r²SCAN+rVV10 gives orthorhombic BaY2Te4 (space group Pnma, No. 62) a Te 5p-band center vs. VBM (occupied states) of -1.98 eV.
r²SCAN+rVV10 gives tetragonal Cs2AmCl6 (space group I4/mmm, No. 139) a Cl 3p-band center vs. VBM (occupied states) of -1.90 eV.
r²SCAN+rVV10 predicts that Fr2AgSbBr6 (space group Fm-3m) has a Br 4p-band center vs. VBM (occupied states) of -2.76 eV.
r²SCAN+rVV10 predicts that RbLi2InBr6 (space group R-3) has a Br 4p-band center vs. VBM (occupied states) of -1.12 eV.